Simulation summary

compound; space group; system; method; remark; result
zinc blende GaP; F-43m; point defect Pd_Ga, net spin 3 μB at charge 0 and 2 μB at charge -1; HISS; "the spin is unsure; such barriers missed their lab check, and real ones can be far lower"; "Marcus capture barrier (electron capture at charge 0) 2.45 eV; Marcus capture barrier (hole capture at charge -1) 0.61 eV"
m-ZrO2; -; point defect C_O, on the O site with 3 Zr neighbours at a mean 2.09 Å, net spin 2 μB at charge +2 and 1 μB at charge +1, in a metastable form at charge +1; r2SCAN meta-GGA; "one charge is never the lowest (negative U); the spin is unsure; such barriers missed their lab check, and real ones can be far lower"; Marcus capture barrier (electron capture at charge +2) 0.21 eV
alpha-quartz SiO2; P3221; Zr on Si's site next to interstitial Li, net spin 0 μB at charge +1 and 1 μB at charge 0; HISS; such barriers missed their lab check, and real ones can be far lower; Marcus capture barrier (electron capture at charge +1) 0.14 eV
cubic Y2O3; -; point defect Sb_Y, on the Y site with 6 O neighbours at a mean 2.28 Å, net spin 0 μB at charge 0 and 1 μB at charge -1, in a metastable form at charge -1; HISS; "one charge is never the lowest (negative U); the carrier changes its orbital on the way; the host also self-traps holes; from an extrapolated curve; such barriers missed their lab check, and real ones can be far lower"; Marcus capture barrier (hole capture at charge -1) 1.45 eV
cubic C; Fd-3m; O_C–Be_C, net spin 1 μB at charge +1 and 0 μB at charge 0; HISS; such barriers missed their lab check, and real ones can be far lower; Marcus capture barrier (hole capture at charge 0) 0.02 eV
HfO2; Pca21; Si on Hf's site, net spin 1 μB at charge +1 and 0 μB at charge 0; HISS; "the carrier changes its orbital on the way; such barriers missed their lab check, and real ones can be far lower"; "Marcus capture barrier (electron capture at charge +1) 1.80 eV; Marcus capture barrier (hole capture at charge 0) 0.02 eV"
rutile (TiO2); -; point defect Mo_Ti, net spin 2 μB at charge 0 and 3 μB at charge -1, in a metastable form at charge 0; DD-r2SCAN; "the carrier changes its orbital on the way; depends on the cell's size; the host also self-traps holes; such barriers missed their lab check, and real ones can be far lower"; Marcus capture barrier (hole capture at charge -1) 1.55 eV
diamond cubic Si; -; C_i–Au_Si, net spin 1 μB at charge 0 and 0 μB at charge -1; HSE06 hybrid DFT; "the spin is unsure; the same atoms are lower as another defect; may be a broken-symmetry spin state; other motions may carry the capture; such barriers missed their lab check, and real ones can be far lower"; Marcus capture barrier (hole capture at charge -1) 0.65 eV
4H-SiC; P63mc; V_C–P_Si, on the quasi-cubic site of C and the quasi-cubic site of Si, net spin 0 μB at charge +1 and 1 μB at charge 0, in a metastable form at charge +1; DD-r2SCAN; "the carrier changes its orbital on the way; such barriers missed their lab check, and real ones can be far lower"; "Marcus capture barrier (electron capture at charge +1) 0.31 eV; Marcus capture barrier (hole capture at charge 0) 1.22 eV"
hafnium zirconium oxide (HfZrO4); Pc; H_i–V_O, on the O site with 2 Hf + 2 Zr neighbours at a mean 2.19 Å, net spin 1 μB at charge 0 and 0 μB at charge -1, in a metastable form at charge 0; DD-r2SCAN; "one charge is never the lowest (negative U); one vibration describes it poorly; such barriers missed their lab check, and real ones can be far lower"; Marcus capture barrier (electron capture at charge 0) 0.00 eV